Simulation summary

Fe2NiSn3 [Cmmm] by HSE06 (remark: doubtful: the cell isn't fully relaxed) -> density of states within about 0.4 eV of the Fermi energy 0.361 states/eV per atom, spin polarization near EF -4.72 %, highest spin moment of any atom 2.966 Bohr magnetons
Fe3B2 [P4/mbm], nickel-for-iron substitution (4-fold site), 1 in every 24 substituted by r2SCAN -> density of states within about 0.4 eV of the Fermi energy 0.393 states/eV per atom, spin polarization near EF -25.61 %, total spin moment per cell 55.01 Bohr magnetons, highest spin moment of any atom 2.754 Bohr magnetons
Ba3In2As3P [Cm] by PBEsol -> density of states within about 0.4 eV of the Fermi energy 0.128 states/eV per atom, mixing energy relative to Ba3In2As4 and Ba3In2P4 in the C2/m structure 11.97 meV per atom
Ti2O3 [Immm], zirconium-for-titanium substitution, 12.5% Zr doping by LDA -> density of states within about 0.4 eV of the Fermi energy 0.484 states/eV per atom
MnGaGe [P4/nmm] by LDA -> density of states within about 0.4 eV of the Fermi energy 0.664 states/eV per atom, spin polarization near EF -11.49 %, highest spin moment of any atom 2.315 Bohr magnetons [measured: ordered moment 1.66 μB (Cu2Sb type, for Mn, M(I) site)]
FeNi6Ge [P4/mmm] by optB86b-vdW -> density of states within about 0.4 eV of the Fermi energy 0.841 states/eV per atom, spin polarization near EF -32.43 %, highest spin moment of any atom 2.843 Bohr magnetons
La4IrPdTe2 [P2/m], neutral La vacancy (next to 1 Ir, 2 Pd and 3 Te), 32-atom cell by HSEsol -> density of states within about 0.4 eV of the Fermi energy 0.514 states/eV per atom
Sb4Se3 [C2/m], phosphorus-for-selenium substitution (site 3 of 3), 1 in every 18 substituted by LAK -> density of states within about 0.4 eV of the Fermi energy 0.116 states/eV per atom
Hf2V3Co [R-3m], neutral N interstitial, 24-atom cell by r2SCAN -> density of states within about 0.4 eV of the Fermi energy 0.904 states/eV per atom
Sn4Sb3Te [Cmmm], neutral Sb vacancy (site 1 of 2), 32-atom cell by r2SCAN -> density of states within about 0.4 eV of the Fermi energy 0.447 states/eV per atom
Ba2ZrFeO6 [Fm-3m] by vdW-DF-C09 -> density of states within about 0.4 eV of the Fermi energy 0.320 states/eV per atom, spin polarization near EF -95.53 %, highest spin moment of any atom 1.632 Bohr magnetons
AgSn4 [C2/m] by PBEsol -> density of states within about 0.4 eV of the Fermi energy 0.444 states/eV per atom
MgNi4As2 [P4_2/mnm], neutral arsenic vacancy, 28-atom simulation cell by PBEsol -> density of states within about 0.4 eV of the Fermi energy 0.634 states/eV per atom
HfTaNb2C4 [R3m] by PBEsol -> density of states within about 0.4 eV of the Fermi energy 0.311 states/eV per atom
W2Mo7Pt3 [Pm] by r²SCAN+SOC -> density of states within about 0.4 eV of the Fermi energy 0.789 states/eV per atom
TaRhCu4 [F-43m], neutral Cu-on-Ta antisite, 24-atom cell by HSE06 -> density of states within about 0.4 eV of the Fermi energy 0.376 states/eV per atom